Calculated properties

When I_Te in 1T-hafnium ditelluride [P-3m1, trigonal] (1 in 18) is calculated with rVV10, the DOS within ~0.4 eV of E_F is 0.317 states/eV per atom. We ran PBEsol+U+SOC on Na_V in magnesium orthovanadate [Cmce, orthorhombic] (1 in 4) and found that its net spin magnetic moment per cell is 4 μB, its highest spin magnetic moment among all atomic sites is 0.811 μB and its magnitude of the largest atomic orbital magnetic moment is 0.011 μB. When neutral V_Ga in Bi1 Ga1 Se3 [P-1, triclinic] (30-atom cell) is calculated with PBEsol, the mean radial shift ⟨Δr⟩ of the defect's first neighbours (negative if inward) is -0.212 Å and the largest atomic shift in the host crystal is 0.985 Å. We ran r²SCAN on Ga3 Ni1 Ru2 Zr3(10-10) [P-62m, hexagonal] (6.1 Å film) and found that its electron work function is 3.65 eV. When ordered BiSe0.5S1.5 [Cm, monoclinic] is calculated with HSE06+D3, the volume is 25.0 Å³ per atom. When a neutral Sn vacancy in a sheet of PdSnSe4 (36-atom cell) is calculated with HSEsol, the calculated max. energy gap near E_F is 0.712 eV and the calculated HOMO-LUMO energy gap ΔE_HL is 0.712 eV. We ran HISS on Ga1 N1 Ti2(11-20) [R3m, rhombohedral] (4.4 Å film) and found that its electron work function is 3.53 eV. We ran HSE06 on aluminum-site bismuth (site 1 of 2) in D022 TaAl3 (1/27 substitution) and found that its substitutional energy is 3.70 eV.